First-principles data

Q: What does r2SCAN+rVV10 give for BaGeS3 in P21/c?
A: The stiffness matrix element C$_{44}$ is 14.6 GPa, the stiffness matrix element C$_{55}$ is 12.4 GPa, the stiffness matrix element C$_{66}$ is 15.1 GPa, the stiffness matrix element C$_{15}$ is -10.4 GPa, the stiffness matrix element C$_{25}$ is 2.4 GPa and the stiffness matrix element C$_{35}$ is 8.5 GPa.

Q: What does r2SCAN meta-GGA give for orthorhombic La$_2$Ag$_4$Al$_5$ in Immm, no. 71?
A: The stiffness matrix element C$_{11}$ is 154 GPa, the stiffness matrix element C$_{12}$ is 56.7 GPa, the stiffness matrix element C$_{13}$ is 53.6 GPa, the stiffness matrix element C$_{22}$ is 147 GPa, the stiffness matrix element C$_{23}$ is 47.1 GPa and the stiffness matrix element C$_{33}$ is 101 GPa.

Q: What does r2SCAN meta-GGA give for LaY2Pd2AgIn3 in Amm2?
A: The stiffness matrix element C$_{11}$ is 98.3 GPa, the stiffness matrix element C$_{12}$ is 74.2 GPa, the stiffness matrix element C$_{13}$ is 69.5 GPa, the stiffness matrix element C$_{22}$ is 124 GPa, the stiffness matrix element C$_{23}$ is 54.4 GPa and the stiffness matrix element C$_{33}$ is 132 GPa.

Task: estimate the r2SCAN meta-GGA result for monoclinic Mg$_2$Pd$_3$P$_2$ in C2/m, no. 12.
Answer: stiffness matrix element C$_{46}$ 0.1 GPa

Q: What does r2SCAN+U give for triclinic Ca$_2$Fe$_{22}$O$_{33}$ in P1, no. 1?
A: The stiffness matrix element C$_{11}$ is 262 GPa, the stiffness matrix element C$_{12}$ is 125 GPa, the stiffness matrix element C$_{13}$ is 117 GPa, the stiffness matrix element C$_{22}$ is 255 GPa, the stiffness matrix element C$_{23}$ is 122 GPa and the stiffness matrix element C$_{33}$ is 281 GPa.

Task: estimate the r2SCAN+rVV10 result for monoclinic C$_8$H$_{22}$I$_4$N$_2$Pb in P2$_1$/c, no. 14.
Answer: stiffness matrix element C$_{11}$ 19.8 GPa, stiffness matrix element C$_{12}$ 7.6 GPa, stiffness matrix element C$_{13}$ 9.1 GPa, stiffness matrix element C$_{22}$ 15.3 GPa, stiffness matrix element C$_{23}$ 9.8 GPa and stiffness matrix element C$_{33}$ 29.6 GPa

Q: What does r2SCAN meta-GGA give for tetragonal HfZrZn in I4mm, no. 107?
A: The stiffness matrix element C$_{11}$ is 178 GPa, the stiffness matrix element C$_{12}$ is 63.4 GPa, the stiffness matrix element C$_{13}$ is 93.5 GPa, the stiffness matrix element C$_{33}$ is 149 GPa, the stiffness matrix element C$_{44}$ is 98.7 GPa and the stiffness matrix element C$_{66}$ is 40.7 GPa.

Q: What does r2SCAN meta-GGA give for MgAu2Bi in P4/mmm?
A: The stiffness matrix element C$_{11}$ is 99.1 GPa, the stiffness matrix element C$_{12}$ is 74.3 GPa, the stiffness matrix element C$_{13}$ is 76.3 GPa, the stiffness matrix element C$_{33}$ is 102 GPa, the stiffness matrix element C$_{44}$ is 25.2 GPa and the stiffness matrix element C$_{66}$ is 22.7 GPa.

Q: What does r2SCAN meta-GGA give for tetragonal BaCu$_6$As$_2$ in P4/mmm, no. 123?
A: The stiffness matrix element C$_{11}$ is 154 GPa, the stiffness matrix element C$_{12}$ is 15.4 GPa, the stiffness matrix element C$_{13}$ is 60.8 GPa, the stiffness matrix element C$_{33}$ is 105 GPa, the stiffness matrix element C$_{44}$ is 38.7 GPa and the stiffness matrix element C$_{66}$ is 6.9 GPa.

Q: What does r2SCAN meta-GGA give for monoclinic Ti$_2$V$_4$Al$_3$C$_3$ in C2/c, no. 15?
A: The stiffness matrix element C$_{44}$ is 142 GPa, the stiffness matrix element C$_{55}$ is 142 GPa, the stiffness matrix element C$_{66}$ is 121 GPa, the stiffness matrix element C$_{15}$ is 0.5 GPa, the stiffness matrix element C$_{25}$ is 0.5 GPa and the stiffness matrix element C$_{35}$ is 0.3 GPa.

Task: estimate the r2SCAN meta-GGA result for orthorhombic Cs$_3$AuGe$_4$ in Pmmn, no. 59.
Answer: stiffness matrix element C$_{11}$ 30.3 GPa, stiffness matrix element C$_{12}$ 9.3 GPa, stiffness matrix element C$_{13}$ 9.4 GPa, stiffness matrix element C$_{22}$ 24.6 GPa, stiffness matrix element C$_{23}$ 8.3 GPa and stiffness matrix element C$_{33}$ 70.4 GPa

Q: What does r2SCAN meta-GGA give for rhombohedral SrY$_2$Ag$_2$Al$_7$ in R-3m, no. 166?
A: The stiffness matrix element C$_{11}$ is 158 GPa, the stiffness matrix element C$_{12}$ is 37.8 GPa, the stiffness matrix element C$_{13}$ is 46.2 GPa, the stiffness matrix element C$_{33}$ is 161 GPa, the stiffness matrix element C$_{44}$ is 57.2 GPa and the stiffness matrix element C$_{14}$ is -3.0 GPa.

Task: estimate the r2SCAN meta-GGA result for Ca3Au3Al8 in C2/m.
Answer: stiffness matrix element C$_{11}$ 141 GPa, stiffness matrix element C$_{12}$ 49.1 GPa, stiffness matrix element C$_{13}$ 36.0 GPa, stiffness matrix element C$_{22}$ 155 GPa, stiffness matrix element C$_{23}$ 56.7 GPa and stiffness matrix element C$_{33}$ 148 GPa

Q: What does r2SCAN meta-GGA give for monoclinic Ca$_5$Al$_2$Si$_3$O$_{14}$ in C2/c, no. 15?
A: The stiffness matrix element C$_{46}$ is -24.1 GPa.

Q: What does r2SCAN meta-GGA give for orthorhombic La$_3$Zn$_2$Ga$_9$ in Immm, no. 71?
A: The stiffness matrix element C$_{11}$ is 140 GPa, the stiffness matrix element C$_{12}$ is 53.9 GPa, the stiffness matrix element C$_{13}$ is 40.1 GPa, the stiffness matrix element C$_{22}$ is 108 GPa, the stiffness matrix element C$_{23}$ is 50.8 GPa and the stiffness matrix element C$_{33}$ is 119 GPa.

Task: estimate the r2SCAN meta-GGA result for orthorhombic TaFeNiIr in Pmmm, no. 47.
Answer: stiffness matrix element C$_{44}$ 164 GPa, stiffness matrix element C$_{55}$ 158 GPa and stiffness matrix element C$_{66}$ 181 GPa

Task: estimate the r2SCAN meta-GGA result for TiRh4Ga3 in P4/mmm.
Answer: stiffness matrix element C$_{11}$ 309 GPa, stiffness matrix element C$_{12}$ 141 GPa, stiffness matrix element C$_{13}$ 198 GPa, stiffness matrix element C$_{33}$ 234 GPa, stiffness matrix element C$_{44}$ 92.1 GPa and stiffness matrix element C$_{66}$ 96.9 GPa

Q: What does r2SCAN meta-GGA give for monoclinic Cu$_2$Ga$_2$TeS$_3$ in C2, no. 5?
A: The stiffness matrix element C$_{11}$ is 123 GPa, the stiffness matrix element C$_{12}$ is 60.4 GPa, the stiffness matrix element C$_{13}$ is 44.0 GPa, the stiffness matrix element C$_{22}$ is 104 GPa, the stiffness matrix element C$_{23}$ is 58.9 GPa and the stiffness matrix element C$_{33}$ is 120 GPa.

Task: estimate the r2SCAN meta-GGA result for hexagonal Mg$_3$NiAg$_2$In$_3$ in P-62m, no. 189.
Answer: stiffness matrix element C$_{11}$ 124 GPa, stiffness matrix element C$_{12}$ 58.6 GPa, stiffness matrix element C$_{13}$ 51.8 GPa, stiffness matrix element C$_{33}$ 87.4 GPa and stiffness matrix element C$_{44}$ 30.5 GPa

Task: estimate the r2SCAN+rVV10 result for monoclinic C$_3$H$_{14}$Cl$_5$N in Cc, no. 9.
Answer: stiffness matrix element C$_{44}$ 5.7 GPa, stiffness matrix element C$_{55}$ 3.3 GPa, stiffness matrix element C$_{66}$ 3.5 GPa, stiffness matrix element C$_{15}$ 0.8 GPa, stiffness matrix element C$_{25}$ 0.9 GPa and stiffness matrix element C$_{35}$ -0.4 GPa

Task: estimate the r2SCAN meta-GGA result for monoclinic Ba$_3$Pd$_4$As$_4$ in C2/m, no. 12.
Answer: stiffness matrix element C$_{46}$ 4.7 GPa

Task: estimate the r2SCAN meta-GGA result for monoclinic Y$_3$Au$_2$Ge$_4$ in C2/m, no. 12.
Answer: stiffness matrix element C$_{11}$ 147 GPa, stiffness matrix element C$_{12}$ 71.8 GPa, stiffness matrix element C$_{13}$ 57.1 GPa, stiffness matrix element C$_{22}$ 181 GPa, stiffness matrix element C$_{23}$ 62.3 GPa and stiffness matrix element C$_{33}$ 176 GPa

Q: What does r2SCAN meta-GGA give for Mg3Rh2In in Cmmm?
A: The stiffness matrix element C$_{11}$ is 168 GPa, the stiffness matrix element C$_{12}$ is 22.6 GPa, the stiffness matrix element C$_{13}$ is 69.1 GPa, the stiffness matrix element C$_{22}$ is 179 GPa, the stiffness matrix element C$_{23}$ is 88.8 GPa and the stiffness matrix element C$_{33}$ is 147 GPa.

Q: What does r2SCAN+rVV10 give for monoclinic Tl$_2$AgVS$_4$ in C2/c, no. 15?
A: The stiffness matrix element C$_{46}$ is -3.2 GPa.